Simulation summary

When an Al dopant on a Hf site (AlHf) in HfSnS4 (No. 74) (1/4 substitution) is calculated with GGA-PBEsol, the substitution energy E_sub is 2.6 eV.

We ran optB86b-vdW on Sb substituting for Se in Cu3AsSe4 (P-43m) (1 in 16) and found that its electronic density of states near the Fermi level (within about 0.4 eV) is 0.479 states/eV per atom.

When the neutral Rh vacancy (VRh) (14-fold site) in Rh3Ga4 (No. 166) (Rh-rich environment, 28 atoms per supercell) is calculated with GGA-PBEsol, the ΔEf is 1.5 eV.

We ran rVV10 on a two-dimensional crystal of ordered Hf0.75Ti0.25S0.75Se1.25 (No. 6) (1-layer) (remark: doubtful: the gap is so narrow that the bands may be inverted) and found that its orientationally averaged effective hole mass (harmonic average) is 0.166 m0.

We ran HSE06 hybrid DFT on a Bi dopant on an As site (BiAs) in ordered RhAs0.5Sb0.5 (No. 14) (Bi doping level: 25%) and found that its electronic density of states near the Fermi level (within about 0.4 eV) is 0.308 states/eV per atom.

When ordered Mn2CoSi0.25Ge0.75 (No. 215) is calculated with r2SCAN meta-GGA (remark: doubtful: the cells may be in different spin or electronic states, so their differences needn't come from the stated change), the alloy formation enthalpy from the F-43m parent compounds Mn2CoGe and Mn2CoSi is 36.39 meV per atom.

We ran mBEEF on the (11-20) surface of CaAuP (No. 194) (film 8.5 angstroms in thickness) (remark: doubtful: it includes the strain energy of another functional's geometry) and found that its γ_surf is 0.8 J m⁻².

When the (11-20) surface of HgZn2S2Se (No. 156) (film 6.0 angstroms in thickness) is calculated with HSE06 hybrid DFT, the electron affinity is 3.8 eV.

We ran HSE06 hybrid DFT on ordered Cd2Si0.5Ge0.5Se4 (No. 38) and found that its theoretical band gap is 2.4 eV.

We ran PET-OMAD-S (machine-learned potential) on CaYCu2Ge2 (No. 164) and found that its G_VRH is 39.74 GPa, its Hill-averaged Young's modulus is 100.3 GPa, its C11 is 155.8 GPa, its C12 is 49.71 GPa, its C13 is 50.85 GPa and its C33 is 69.13 GPa.

When PtCo3Al4 (No. 123) is calculated with MVS, the electronic density of states near the Fermi level (within about 0.4 eV) is 0.404 states/eV per atom.

We ran r²SCAN+rVV10 on the (10-10) surface of NiZn2Al6 (No. 189) (film 17.9 angstroms in thickness) and found that its WF is 4.5 eV.

When the (100) surface of LaNiGe3 (No. 107) (film 8.7 angstroms in thickness) is calculated with rMGGAC (remark: doubtful), the electronic density of states near the Fermi level (within about 0.2 eV) is 0.256 states/eV per atom.

We ran DFT-LDA on the (010) surface of In2SnTeO8 (No. 65) (film 10.5 angstroms in thickness) and found that its electron affinity is 6.6 eV.

When ordered Ba0.25Sr0.75Au2AlSn (No. 107) is calculated with r2SCAN meta-GGA, the ρ is 9.065 g/cm3, the mean nearest-neighbour (NN) spacing is 2.792 Å, the average nearest-neighbor distance around Ba (CN = 17) is 3.584 Å and the average nearest-neighbor distance around Sr (CN = 17) is 3.557 Å.

When a neutral Ba vacancy in Ba2RuH6 (Fm-3m) (36-atom cell) is calculated with BLYP, the theoretical largest energy gap near the Fermi level is 1.935 eV and the theoretical E_LUMO − E_HOMO is 0.000 eV.

We ran HSE06 hybrid DFT on the (100) surface of HfSbTe (No. 71) (film 3.8 angstroms in thickness) (remark: doubtful: it includes the strain energy of another functional's geometry) and found that its γ_surf is 0.8 J m⁻².

When Ca4Rh2Zn3 (No. 12) is calculated with PET-OMat-S (machine-learned potential) (remark: without LO-TO splitting), the maximum zone-center phonon frequency (no LO-TO splitting) is 208 cm-1.

We ran HSE06 hybrid DFT on the (11-20) surface of ZnCN2 (No. 166) (film 9.7 angstroms in thickness) and found that its theoretical direct band gap is 3.604 eV.

When a neutral Si-on-Sn antisite (SiSn) (site 2 of 2) in Sn2Si5CGe6 (No. 1) (28-atom supercell, elemental reference states) is calculated with r2SCAN meta-GGA (remark: doubtful: it includes the strain energy of another functional's geometry), the ΔEf is -0.5 eV.

We ran GGA-PBEsol on the (001) surface of MnPt3Cu (Cmcm) (5.8 Å film) (remark: not the ground state) and found that its γ_surf is 2.3 J m⁻².

We ran MS0 on Rh3CoRu3Ti (No. 25) and found that its net spin moment is 0.2 μB/atom.

When the (001) surface of Ti6CN2 (No. 136) (film 9.1 angstroms in thickness) is calculated with r²SCAN+D3(BJ)-ATM, the electronic density of states near the Fermi level (within about 0.2 eV) is 0.798 states/eV per atom.

We ran HSE06 hybrid DFT on a neutral Pd vacancy in CaPdRhGe2 (I-4m2) (25-atom cell, from the pure elements) (remark: doubtful: it includes the strain energy of another functional's geometry) and found that its ΔEf is 1.4 eV.

We ran HSE06 hybrid DFT on the (11-20) surface of Hf3NbC2Si2 (P3m1) (8.0 Å film) and found that its WF is 3.4 eV.

When Ag5Cu (P4/mmm) is calculated with SOGGA, the electronic density of states near the Fermi level (within about 0.2 eV) is 0.276 states/eV per atom.

We ran r2SCAN meta-GGA on Sc4Au3In (No. 166) and found that its electronic density of states near the Fermi level (within about 0.4 eV) is 0.721 states/eV per atom.

When Pd4Al7Co (No. 38) (intermediate pair configuration) is calculated with HSEsol, the electronic density of states near the Fermi level (within about 0.4 eV) is 0.345 states/eV per atom, the spin polarization ratio near the Fermi energy is -5.20 %, the net spin magnetization integrated over the cell is 3.887 μ_B and the maximum local spin moment is 2.069 μ_B.

When a W dopant on an In site (WIn) in orthorhombic InS (1/16 substitution) is calculated with MACE-MPA-0 (machine-learned potential) (remark: doubtful: it relaxed to a cell whose proportions differ from the given one's by over 8%), the substitution energy E_sub is 1.8 eV.

When In substituting for Ge in La4GeAs2 (I-42d) (1 in 4) is calculated with r2SCAN meta-GGA, the substitution energy E_sub is 1.2 eV.

We ran HSE03 on the (100) surface of Ca4Pd2N (I4/mmm) (11.7 Å film) and found that its WF is 2.7 eV.

When Cl substituting for Fe (site 2 of 2) in FeSi2 (Cmce) (1 in 16) is calculated with MVS, the net spin magnetization integrated over the cell is 0.981 μ_B and the maximum local spin moment is 0.371 μ_B.